First-principles data

1. Ir_Mo in free-standing monolayer 2H-MoTe2: HSE06 (remark: such sites, shapes and spins missed their lab check) shortest Ir–Te bond length, charge state 0 2.59 Å, Bader partial charge on the Ir atom, cell charge 0 -0.56 e, shortest Ir–Te bond length, charge state -1 2.62 Å, Bader partial charge on the Ir atom, cell charge -1 -0.53 e